When an amorphous ZrO<sub>1.22</sub>N<sub>0.52</sub> gate dielectric on 4H-SiC is calculated with dielectric-dependent PBE0 (remark: a learned potential made the glass), the calculated dielectric film band gap (E<sub>g</sub>) is 3.94 eV. When an amorphous Al<sub>0.8</sub>Ba<sub>0.2</sub>O<sub>0.85</sub>N<sub>0.37</sub> gate dielectric on GaN is calculated with dielectric-dependent PBE0 (remark: a learned potential made the glass), the calculated dielectric film band gap (E<sub>g</sub>) is 4.73 eV. When an amorphous AlN gate dielectric on 4H-SiC is calculated with dielectric-dependent PBE0 (remark: a learned potential made the glass), the calculated dielectric film band gap (E<sub>g</sub>) is 3.64 eV. When an amorphous Al<sub>2</sub>Hf<sub>2</sub>O<sub>7</sub> gate dielectric on GaN is calculated with dielectric-dependent PBE0 (remark: a learned potential made the glass), the calculated dielectric film band gap (E<sub>g</sub>) is 6.64 eV. We ran dielectric-dependent PBE0 on an amorphous Al<sub>0.7</sub>Nb<sub>0.3</sub>O<sub>1.8</sub> gate dielectric on GaN (remark: a learned potential made the glass) and found that its calculated dielectric film band gap (E<sub>g</sub>) is 5.99 eV. When an amorphous Y<sub>0.8</sub>Hf<sub>0.2</sub>O<sub>0.97</sub>N<sub>0.42</sub> gate dielectric on 4H-SiC is calculated with dielectric-dependent PBE0 (remark: a learned potential made the glass), the calculated dielectric film band gap (E<sub>g</sub>) is 3.96 eV. When an amorphous Si<sub>0.7</sub>Al<sub>0.3</sub>O<sub>1.13</sub>N<sub>0.48</sub> gate dielectric on 4H-SiC is calculated with dielectric-dependent PBE0 (remark: a learned potential made the glass), the calculated dielectric film band gap (E<sub>g</sub>) is 6.60 eV. When amorphous Al0.7Si0.3N1.1 on 4H-SiC is calculated with dielectric-dependent PBE0 (remark: a learned potential made the glass), the calculated dielectric film band gap (E<sub>g</sub>) is 4.21 eV. When an amorphous MgTiO<sub>3</sub> gate dielectric on 4H-SiC is calculated with dielectric-dependent PBE0 (remark: a learned potential made the glass), the calculated dielectric film band gap (E<sub>g</sub>) is 5.24 eV. When an amorphous Si<sub>0.6</sub>Al<sub>0.4</sub>O<sub>1.1</sub>N<sub>0.47</sub> gate dielectric on 4H-SiC is calculated with dielectric-dependent PBE0 (remark: a learned potential made the glass), the calculated dielectric film band gap (E<sub>g</sub>) is 6.28 eV. We ran dielectric-dependent PBE0 on an amorphous HfO<sub>1.22</sub>N<sub>0.52</sub> gate dielectric on GaN (remark: a learned potential made the glass) and found that its calculated dielectric film band gap (E<sub>g</sub>) is 4.31 eV. We ran dielectric-dependent PBE0 on an amorphous Ba<sub>2</sub>Y<sub>2</sub>O<sub>5</sub> gate dielectric on 4H-SiC (remark: a learned potential made the glass) and found that its calculated dielectric film band gap (E<sub>g</sub>) is 4.51 eV.